| crystal | case | method | remark | vibrational frequency in the harmonic approximation [1/cm] |
|---|---|---|---|---|
| bare Ir(111) | band of the torsion of CH3 bonded to N (mixed with the skeletal bend at Ir bonded to 9 Ir and N; skeletal bend at N bonded to two C and two Ir; one mode per cell) at the reacting site after the step SiMe3* → SiMe2* + Me* (earlier: SiMe3(NMe2) dissociates at its bond to NMe2), 1.0 nm² cell | rev-vdW-DF2 | such values missed their lab check in r2SCAN+rVV10; the product may have lower forms | 326 |